We ran rev-vdW-DF2//r2SCAN+rVV10 on the reaction N-H* + Ru(EtCp)2 → N-Ru(EtCp)* + EtCpH (Ru(EtCp)2 = bis(ethylcyclopentadienyl)ruthenium) at a full inhibitor layer of (dimethylamino)trimethylsilane (bound by SiMe3(NMe2) + H* → SiC3H9* + C2H7N; 2.5 per nm²), less one molecule per cell, on a-Si2N2O with NH2, OH and NH surface densities of 1.7, 3.4 and 3.4 nm⁻² (1.18 nm² cell) (remark: not checked against measurements; its edge-sharing tetrahedra may be unusually reactive; one patch of a glass that a learned potential made; the slab has a lower form) and found that its ΔE‡ relative to the separated reactants is 2.14 eV, its activation energy Ea referenced to the adsorbed state is 2.79 eV, its increase in TS energy caused by the inhibitor, relative to the uninhibited surface, each at its best site is 0.83 eV, its reaction energy to the adsorbed products, relative to the separated reactants is 1.75 eV and its overall energy change of reaction from isolated reactants to isolated products is 2.50 eV.
When the reaction O-H* + Ru(EtCp)2 → O-Ru(EtCp)* + EtCpH (Ru(EtCp)2 = bis(ethylcyclopentadienyl)ruthenium) at a full inhibitor layer of (dimethylamino)trimethylsilane (bound by SiMe3(NMe2) + H* → SiC3H9* + C2H7N; 3.1 per nm²) on hydroxylated monoclinic HfO2(-111), with 2.3 terminal OH and 2.3 bridging OH per nm² (1.31 nm² cell) is calculated with HSE06-D3(BJ)//r2SCAN+rVV10 (remark: not checked against measurements; from a constrained structure, not a true saddle), the ΔE‡ relative to the separated reactants is 5.78 eV and the increase in TS energy caused by the inhibitor, relative to the uninhibited surface, each at its best site is 4.81 eV.
We ran HSE06-D3(BJ)//r2SCAN+rVV10 on the reaction C6H11* + H2O → C6H12O + H* at a full inhibitor layer of 3-hexyne (bound by hexyne + H* → C6H11*; 2.8 per nm²) on OH-covered wurtzite CoO(0001) (5.7 bridging OH/nm²) as a model for the native oxide on Co (1.40 nm² cell) (remark: r2SCAN+rVV10 missed its lab check on layers' densities and losses; a higher saddle may lie on the way; a lower path may exist) and found that its ΔE‡ relative to the separated reactants is 1.48 eV.
When the reaction [C7H8N]* + MoCl5 → Cl* + [C7H8N]MoCl4* at a full inhibitor layer of p-toluidine (bound by toluidine → C7H8N* + ½ H2; 5.6 per nm²), less one molecule per cell, on bare TiN(100) (1.78 nm² cell) is calculated with optB88-vdW//r2SCAN+rVV10 (remark: not checked against measurements; the top may be a constrained point on the way into the layer; the top of the way in, as none of the reaction's own was located), the ΔE‡ relative to the separated reactants is 0.81 eV.
When the reaction MoO2Cl2 → MoO2Cl2* (between the inhibitors) at a full inhibitor layer of butanethiol (bound by BuSH → C4H9S* + ½ H2; 6.1 per nm²), less one molecule per cell, on bare W(110) (1.48 nm² cell) is calculated with r2SCAN+rVV10 (remark: not checked against measurements; the inhibitors move aside, over an unknown barrier; the reference layer relaxed to a lower form; the top may be a constrained point on the way into the layer), the ΔE‡ relative to the separated reactants is -0.95 eV.
When the reaction [C2H5O]* + MoCl5 → Cl* + [C2H5O]MoCl4 at a full inhibitor layer of ethanol (bound by EtOH + OH* → C2H5O* + H2O; 3.4 per nm²) on W native oxide, modeled as a-WO3 with 4.1 OH/nm² (1.46 nm² cell) is calculated with optB88-vdW//r2SCAN+rVV10 (remark: not checked against measurements; a higher saddle may lie on the way; an unconfirmed saddle; one patch of a glass that a learned potential made), the ΔE‡ relative to the separated reactants is 0.64 eV and the activation energy Ea referenced to the adsorbed state is 1.78 eV.
We ran rev-vdW-DF2//r2SCAN+rVV10 on the reaction [C6H5N]H* + MoO2Cl2 → [C6H5N]MoO2Cl* + HCl at a full inhibitor layer of aniline (bound by aniline → C6H6N* + ½ H2; 3.9 per nm²) on distorted bare cubic TaN(100) surface (1.54 nm² cell) (remark: not checked against measurements; from a constrained structure, not a true saddle; its electronic state is in doubt; the ideal slab's distortion is peculiar to this cell) and found that its ΔE‡ relative to the separated reactants is 1.63 eV.
When the reaction Ru(EtCp)2 → C14H17Ru* + H* (by C-H scission; Ru(EtCp)2 = bis(ethylcyclopentadienyl)ruthenium) at a full inhibitor layer of butylphosphonic acid (bound by BuPO3H2 → PC4H10O3* + ½ H2; 5.4 per nm²) on bare cobalt(0001) (1.47 nm² cell) is calculated with optB88-vdW//r2SCAN+rVV10 (remark: not checked against measurements; a structure isn't fully relaxed; a surface atom is drawn up, over an unknown barrier; from a constrained structure, not a true saddle; the inhibitors move aside, over an unknown barrier), the ΔE‡ relative to the separated reactants is 4.97 eV, the activation energy Ea referenced to the adsorbed state is 5.64 eV and the increase in TS energy caused by the inhibitor, relative to the uninhibited surface, each at its best site is 5.42 eV.
We ran r2SCAN+rVV10 on the reaction [C4H12NSi]* + Ru(tmm)(CO)3 → [C4H12NSi]Ru(tmm)(CO)2* + CO (Ru(tmm)(CO)3 = tricarbonyl(trimethylenemethane)ruthenium) at a full inhibitor layer of bis(dimethylamino)dimethylsilane (bound by SiMe2(NMe2)2 + H* → SiC4H12N* + C2H7N; 2.0 per nm²), less one molecule per cell, on a-MoO3 with 4.1 OH/nm² (Mo native oxide model) (1.46 nm² cell) (remark: not checked against measurements; from a constrained structure, not a true saddle; its electronic state is in doubt; one patch of a glass that a learned potential made) and found that its ΔE‡ relative to the separated reactants is 0.80 eV and its activation energy Ea referenced to the adsorbed state is 1.67 eV.
When the reaction Ru(EtCp)* + H2 → RuH(EtCp)* + H* (with that H on an atom that held the fragment) on hydroxylated monoclinic ZrO2(-111), with 4.5 bridging OH per nm², carrying the product of O-H* + Ru(EtCp)(dmpd) → O-Ru(EtCp)* + Hdmpd (1.33 nm² cell) is calculated with ωB97M-V//r2SCAN+rVV10 (remark: not checked against measurements; a barrierless path may exist; the reference surface relaxed to a lower form; the surface rearranged as it relaxed), the ΔE‡ relative to the separated reactants is 0.41 eV and the maximum barrier from a local minimum on the reaction path is 0.58 eV.
We ran rev-vdW-DF2//r2SCAN+rVV10 on the reaction [C4H9S]* + Ru(tmm)(CO)3 → [C4H9S]Ru(tmm)(CO)2* + CO (Ru(tmm)(CO)3 = tricarbonyl(trimethylenemethane)ruthenium) at a full inhibitor layer of butanethiol (bound by BuSH → C4H9S* + H*; 4.4 per nm²), less one molecule per cell, on NiSi(010) without adsorbates, in the Pnma convention that takes b as the shortest axis (1.13 nm² cell) (remark: not checked against measurements; a spectator ligand has slipped on or left its metal; from a constrained structure, not a true saddle; the products lie above the transition state; the reference layer relaxed to a lower form; the slab has a lower form) and found that its ΔE‡ relative to the separated reactants is 2.33 eV.
We ran optB88-vdW//r2SCAN+rVV10 on the reaction [C4H9S]* + Ru(EtCp)2 → EtCp* + [C4H9S]Ru(EtCp) (Ru(EtCp)2 = bis(ethylcyclopentadienyl)ruthenium) at a full inhibitor layer of butanethiol (bound by BuSH → C4H9S* + ½ H2; 5.9 per nm²), less one molecule per cell, on bare copper(100) (1.01 nm² cell) (remark: not checked against measurements; a higher saddle may lie on the way; an inhibitor lifts off the surface, over an unknown barrier; from a constrained structure, not a true saddle; includes a rearrangement of the surface; the reference layer relaxed to a lower form; the top may be a constrained point on the way into the layer) and found that its ΔE‡ relative to the separated reactants is 2.31 eV.
When the reaction Si-H* + MoCl5 → Si-Cl* + MoHCl4 at a full inhibitor layer of (dimethylamino)trimethylsilane (bound by SiMe3(NMe2) + H* → SiC3H9* + C2H7N; 3.4 per nm²), less one molecule per cell, on Si(100)-(2×1) with one Si–OH and one Si–H per dimer and all Si–OH sites along the same edge of the row (1.18 nm² cell) is calculated with optB88-vdW//r2SCAN+rVV10 (remark: not checked against measurements; an unconfirmed saddle), the ΔE‡ relative to the separated reactants is 0.21 eV and the increase in TS energy caused by the inhibitor, relative to the uninhibited surface, each at its best site is 0.63 eV.
We ran r2SCAN+rVV10 on the reaction Ru(tmm)(CO)3 → C7H5O3Ru* + H* (by C-H scission; Ru(tmm)(CO)3 = tricarbonyl(trimethylenemethane)ruthenium) at a full inhibitor layer of FC6H4NH2 (bound by FC6H4NH2 → C6H5NF* + ½ H2; 2.5 per nm²), less one molecule per cell, on bare Ru(0001) (1.57 nm² cell) (remark: not checked against measurements; the top may be a constrained point on the way into the layer) and found that its ΔE‡ relative to the separated reactants is -0.23 eV and its increase in TS energy caused by the inhibitor, relative to the uninhibited surface, each at its best site is 3.40 eV.
When the reaction CoCp2 → Co(C5H5)* + C5H5* (CoCp2 = bis(cyclopentadienyl)cobalt) on bare molybdenum(110) (1.12 nm² cell) is calculated with RPBE//r2SCAN+rVV10 (remark: r2SCAN+rVV10 missed its lab check on barriers; from a constrained structure, not a true saddle), the ΔE‡ relative to the separated reactants is -0.88 eV.
We ran optB88-vdW//r2SCAN+rVV10 on the reaction Ru(tmm)(CO)3 → Ru(tmm)(CO)2* + CO (Ru(tmm)(CO)3 = tricarbonyl(trimethylenemethane)ruthenium) at a full inhibitor layer of pyridine (bound by pyridine → pyridine*; 1.9 per nm²) on disordered RuO2/Ru(0001) with 3.8 OH nm⁻², a stand-in for ruthenium's native oxide (1.57 nm² cell) (remark: not checked against measurements; from a constrained structure, not a true saddle; its electronic state is in doubt; one patch of a glass that a learned potential made; the reference layer relaxed to a lower form; the true top may be higher) and found that its ΔE‡ relative to the separated reactants is 0.37 eV, its activation energy Ea referenced to the adsorbed state is 1.57 eV and its increase in TS energy caused by the inhibitor, relative to the uninhibited surface, each at its best site is 0.08 eV.
We ran r2SCAN+rVV10 on the reaction [C2H5S2]* + Ru(tmm)(CO)3 → [C2H5S2]Ru(tmm)(CO)2* + CO (Ru(tmm)(CO)3 = tricarbonyl(trimethylenemethane)ruthenium) at a full inhibitor layer of 1,2-ethanedithiol (bound by ethanedithiol + NH2* → C2H5S2* + NH3; 3.4 per nm²) on NH2/NH-terminated amorphous Si3N4 (4.3 NH2/nm², 4.3 NH/nm²) (1.16 nm² cell) (remark: not checked against measurements; an unconfirmed saddle; its edge-sharing tetrahedra may be unusually reactive; one patch of a glass that a learned potential made; the reference layer relaxed to a lower form; the slab has a lower form) and found that its ΔE‡ relative to the separated reactants is 1.17 eV.
When the reaction MoO2Cl2 → MoOCl2* + O* at a full inhibitor layer of butanethiol (bound by BuSH → C4H9S* + ½ H2; 7.0 per nm²) on bare rhodium(111) (0.99 nm² cell) is calculated with optB88-vdW//r2SCAN+rVV10 (remark: not checked against measurements; an inhibitor lifts off the surface, over an unknown barrier; from a constrained structure, not a true saddle; includes a rearrangement of the surface; its electronic state is in doubt; r2SCAN+rVV10's magnetism here may be an artefact; the inhibitors move aside, over an unknown barrier), the ΔE‡ relative to the separated reactants is 4.85 eV, the activation energy Ea referenced to the adsorbed state is 5.43 eV and the increase in TS energy caused by the inhibitor, relative to the uninhibited surface, each at its best site is 5.90 eV.
We ran rev-vdW-DF2//r2SCAN+rVV10 on the reaction C2H3O2* + H2 → AcOH + H* at a full inhibitor layer of acetic acid (bound by AcOH → C2H3O2* + ½ H2; 7.2 per nm²) on bare platinum(111) (1.67 nm² cell) (remark: r2SCAN+rVV10 missed its lab check on layers' densities and losses) and found that its ΔE‡ relative to the separated reactants is 0.25 eV, its maximum barrier from a local minimum on the reaction path is 0.28 eV, its reaction energy to the adsorbed products, relative to the separated reactants is -0.54 eV, its overall energy change of reaction from isolated reactants to isolated products is -0.09 eV and its desorption energy of the gaseous by-product is 0.45 eV.
We ran r2SCAN+rVV10 on the reaction MoCl5 → MoCl4* + Cl* at a full inhibitor layer of ethanol (bound by EtOH → C2H5O* + H*; 5.1 per nm²) on bare (001) face of TiSi2 in the C54 structure (Strukturbericht notation) (1.57 nm² cell) (remark: not checked against measurements; the inhibitors move aside, over an unknown barrier; the slab has a lower form; the top may be a constrained point on the way into the layer) and found that its ΔE‡ relative to the separated reactants is -1.03 eV and its increase in TS energy caused by the inhibitor, relative to the uninhibited surface, each at its best site is 6.23 eV.
When the reaction MoF6 → MoF5* + F* (with one of the surface's O pulled off it and onto the Mo) on amorphous InGaZnO4 film surface with an areal OH density of 6.9/nm² (1.16 nm² cell) is calculated with HSE06-D3(BJ)//r2SCAN+rVV10 (remark: r2SCAN+rVV10 missed its lab check on barriers; an approximate top, which may be no true saddle; one patch of a glass that a learned potential made; other bonds change too; the saddle covers only part of the step; the saddle may be that of another motion; the slab has a lower form), the ΔE‡ relative to the separated reactants is -2.31 eV.
We ran r2SCAN+rVV10 on the reaction MoO2Cl2 → MoOCl2(H)* + O* (in which the surface's Si-Ge bond parts, with what it took from the surface in brackets, with further changes of bonds) on Si0.5Ge0.5(100) with Si–Ge dimers each carrying OH on the Si and H on the Ge, the OH alternating sides along the row (1.22 nm² cell) (remark: this method missed its lab check on barriers; one random arrangement of the alloy) and found that its ΔE‡ relative to the separated reactants is 0.03 eV.
When the reaction MoCl5 → MoCl4* + Cl* at a full inhibitor layer of (dimethylamino)trimethylsilane (bound by SiMe3(NMe2) + H* → SiC3H9* + C2H7N; 2.8 per nm²) on wurtzite ZnO(0001) surface hydroxylated with 5.6 OH/nm² at bridging sites (1.44 nm² cell) is calculated with rev-vdW-DF2//r2SCAN+rVV10 (remark: not checked against measurements; the polar slab has an unscreened field; the top may be a constrained point on the way into the layer), the ΔE‡ relative to the separated reactants is 0.53 eV and the increase in TS energy caused by the inhibitor, relative to the uninhibited surface, each at its best site is 4.30 eV.
When the reaction [C6H5O3P]H* + MoCl5 → [C6H5O3P]MoCl4* + HCl at a full inhibitor layer of phenylphosphonic acid (bound by PhPO3H2 + OH* → PC6H6O3* + H2O; 3.6 per nm²) on amorphous Al2O3 film surface with an areal OH density of 7.2/nm² (1.11 nm² cell) is calculated with optB88-vdW//r2SCAN+rVV10 (remark: not checked against measurements; one patch of a glass that a learned potential made; the slab has a lower form), the ΔE‡ relative to the separated reactants is 1.05 eV and the activation energy Ea referenced to the adsorbed state is 2.08 eV.
We ran rev-vdW-DF2//r2SCAN+rVV10 on the reaction [C6H6O3P]* + Ru(tmm)(CO)3 → [C6H6O3P]Ru(tmm)(CO)2* + CO (Ru(tmm)(CO)3 = tricarbonyl(trimethylenemethane)ruthenium) at a full inhibitor layer of phenylphosphonic acid (bound by PhPO3H2 + OH* → PC6H6O3* + H2O; 3.4 per nm²) on amorphous SiO2 film surface with an areal OH density of 4.1/nm² (1.45 nm² cell) (remark: not checked against measurements; an unconfirmed saddle; one patch of a glass that a learned potential made; the slab has a lower form) and found that its ΔE‡ relative to the separated reactants is 1.41 eV and its activation energy Ea referenced to the adsorbed state is 1.91 eV.
When the reaction Ge-H* + MoOCl4 → Ge-(MoOCl4·H)* on Ge(100)-(2×1), with one H on each dimer atom (1.28 nm² cell) is calculated with optB88-vdW//r2SCAN+rVV10 (remark: r2SCAN+rVV10 missed its lab check on barriers; a higher saddle may lie on the way), the ΔE‡ relative to the separated reactants is -0.11 eV.